DFT-LDA run on RhTeBr (P2_1/m, monoclinic) (remark: doubtful: it includes the strain energy of another functional's geometry) finished: ΔEf = -0.52 eV/atom
GGA-PBEsol run on Ra2PdO3 (Immm, orthorhombic) finished: ΔEf = -1.89 eV/atom
SOGGA run on Ba2V2Ni2As3P (C2, monoclinic) (remark: doubtful: it includes the strain energy of another functional's geometry) finished: ΔEf = -0.77 eV/atom
GGA-PBEsol run on Au2Cu3In (P-62m, hexagonal) finished: ΔEf = 0.00 eV/atom
HSE06+D3(BJ) run on HfTi2Te2Se4 (C2/c, monoclinic) (remark: doubtful: it includes the strain energy of another functional's geometry) finished: ΔEf = -1.16 eV/atom
DFT-LDA run on Zr6IrBi2 (P-62m) (remark: doubtful: it includes the strain energy of another functional's geometry) finished: ΔEf = -0.54 eV/atom
r²SCAN run on AuBiOS (Cmme, orthorhombic) finished: ΔEf = -0.69 eV/atom
r²SCAN run on CaMgTaN3 (P21/m) finished: ΔEf = -1.37 eV/atom